Calculated properties

The etch step *Al + *OH + HBr(g) → *Al-Br + H2O(g) (HBr turning OH into H2O) on amorphous Al2O3 with 7.2 OH per nm² (1.11 nm² cell) was studied in ωB97M-V//r2SCAN+rVV10 (remark: not checked against measurements; one patch of a glass that a learned potential made; other bonds change too; the surface is metastable, as it has a lower form), where its reaction energy ΔE = E(separated products) − E(separated reactants) equals -0.25 eV and its reaction energy to the adsorbed products, referenced to the separated reactants, excluding desorption equals -0.73 eV.

Within optB88-vdW//r2SCAN+rVV10, the reaction SiMe2(NMe2)2 → SiMe2(NMe2)* + NMe2* (SiMe2(NMe2)2 = bis(dimethylamino)dimethylsilane) on clean Ru(0001) surface (1.01 nm² supercell) (remark: not checked against measurements) is found to have an E(adsorbed products) − E(separated reactants) of -1.83 eV.

The reaction MoO2Br2 → MoOBr2* + O* on bare Mo(110) (1.12 nm² cell) was studied in r2SCAN+rVV10 (remark: not checked against measurements), where its E(adsorbed products) − E(separated reactants) equals -6.07 eV.

The reaction [C2H3O2]* + Ru(C6H6)(chd) → [C2H3O2]Ru(C6H6)* + chd (Ru(C6H6)(chd) = (benzene)(1,3-cyclohexadiene)ruthenium) at a full inhibitor layer of acetic acid (bound by AcOH + OH* → C2H3O2* + H2O; 0.7 per nm²) on amorphous SiO2 with a methylated surface, used as a model of SiOCH, having 2.8 Si-CH3 and 1.4 OH per square nanometer (1.45 nm² supercell) was studied in r2SCAN+rVV10 (remark: not checked against measurements; one patch of a glass that a learned potential made; the separated products may be too high; the slab may have a lower form), where its net reaction energy with reactants and products at infinite separation equals 3.33 eV.

Within RPBE//rev-vdW-DF2, the reaction RhHCl2* + H* → RhCl2* + H2* on Al/Rh-terminated RhAl(110) (remark: this method puts whole depositions too far uphill) is found to have a ΔE_rxn (species adsorbed separately) of 0.04 eV.

Within r2SCAN+rVV10//rev-vdW-DF2, H2(a) → 2 H(a) over Ir(211) (remark: not checked against measurements) is found to have a ΔE_rxn (species adsorbed separately) of -1.76 eV.

Within r2SCAN+rVV10//rev-vdW-DF2, the reaction Rh(chd)* + O* → Rh(cyclo[CH2CHCHCHCHCH])* + OH* on Rh(211) (chd: 1,3-cyclohexadiene) (remark: this method puts whole depositions too far uphill; the slab's lower magnetic state isn't used) is found to have a ΔE_rxn (species adsorbed separately) of -0.69 eV.

Within RPBE//rev-vdW-DF2, HCN(ads) → CH(ads) + N(ads) on Si-terminated PtSi(011) (axes b < a < c) (remark: not checked against measurements; the surface itself rearranges) is found to have a ΔE_rxn (species adsorbed separately) of 1.68 eV.

Within optB88-vdW//r2SCAN+rVV10, the reaction [C5H7O2]* + MoOF4 → F* + [C5H7O2]MoOF3 at a full inhibitor layer of acetylacetone (enol) (bound by Hacac + NH2* → C5H7O2* + NH3; 3.4 per nm²), less one molecule per cell, on NH2/NH-terminated amorphous Si3N4 (4.3 NH2/nm², 4.3 NH/nm²) (1.16 nm² supercell) (remark: not checked against measurements; its edge-sharing tetrahedra may be unusually reactive; one patch of a glass that a learned potential made; the slab has a lower form) is found to have an E(adsorbed products) − E(separated reactants) of -0.59 eV and a net reaction energy with reactants and products at infinite separation of -0.56 eV.

The reaction Mo(NMe2)4 → Mo(NMe2)3* + NMe2* (opening one of the surface's Si-Si bonds; Mo(NMe2)4 = tetrakis(dimethylamido)molybdenum) on Si(100)-(2×1) with two H per dimer, one on each dimer atom (1.18 nm² supercell) was studied in r2SCAN+rVV10 (remark: not checked against measurements), where its E(adsorbed products) − E(separated reactants) equals -0.50 eV.